sinoite (Si2ON2), Ti_i defect, at the chemical potential limit most favorable to the defect | r²SCAN with HSE06 band edges | ΔH_f (E_F = E_VBM + E_g/2): 4.08 eV